DFT results

crystal & symmetry & system & method & calculated minimum vertical band gap [eV] \\
\hline
Sr2AuN & #160 & (11-20) slab, t_film = 7.6 Å & HSE & 0.456 \\